| compound | case | method | remark | mean size of the quadrupole coupling C_Q of ⁶⁷Zn (over all) [MHz] | mean size of the quadrupole coupling C_Q of ⁶⁷Zn (over the 35 bonded to 4 O) [MHz] |
|---|---|---|---|---|---|
| a-In-Zn-O (cation ratio In:Zn = 1:1) | 36 Zn atoms, pristine, quenched model 7 | HSE06 on r²SCAN geometries | such values missed their lab check; a learned potential made the glass | 21.3 | 21.0 |